PBEsol run on trigonal Si2CGe in No. 156 finished: DOS within ~0.4 eV of EF = 0.147 states/eV per atom
LDA run on MgAl3B8 in Pmmm finished: DOS within ~0.4 eV of EF = 0.100 states/eV per atom
PBE run on TiTaCo6 in P4/mmm finished: DOS within ~0.4 eV of EF = 1.166 states/eV per atom
LDA run on CdGeP2 in R3m finished: DOS within ~0.4 eV of EF = 0.266 states/eV per atom
PBEsol run on rhombohedral ordered Hf0.5Ti0.5C in No. 166 finished: DOS within ~0.4 eV of EF = 0.162 states/eV per atom
PBEsol run on IrCo2NiAl4 in Pmm2, neutral Co-on-Ni antisite, 32-atom cell finished: DOS within ~0.4 eV of EF = 0.466 states/eV per atom, spin polarization near the Fermi level = 8.15 %, largest on-site spin moment = 0.348 Bohr magnetons
PBE run on hexagonal TaC (tantalum carbide) in No. 186, neutral tantalum-site vacancy (site 2 of 2), simulation box of 32 atoms finished: DOS within ~0.4 eV of EF = 0.383 states/eV per atom
r²SCAN run on trigonal Hf2ZrCN2 in No. 156, neutral hafnium-site vacancy (next to 3 C and 3 N), simulation box of 24 atoms finished: DOS within ~0.4 eV of EF = 0.153 states/eV per atom
r2SCAN+D3(BJ) run on tetragonal SrAuSi3 in No. 107, neutral silicon-site vacancy (4-fold site), 25-atom supercell, +0.75% in-plane biaxial strain, (001)-oriented in the ordered crystal's frame finished: DOS within ~0.4 eV of EF = 0.290 states/eV per atom
LDA run on tetragonal NiCo2S4 (nickel cobalt sulfide) in No. 141, neutral sulfur-on-nickel antisite defect, simulation box of 28 atoms (remark: doubtful: the average over energy may be far from the value at the Fermi level itself, and can even change the other way) finished: DOS within ~0.4 eV of EF = 0.550 states/eV per atom
optB88-vdW run on trigonal MoReS3Se in No. 156, neutral rhenium-site vacancy, simulation box of 24 atoms finished: DOS within ~0.4 eV of EF = 0.314 states/eV per atom
PBEsol run on AlB2-type VB2 in P6/mmm finished: DOS within ~0.4 eV of EF = 0.399 states/eV per atom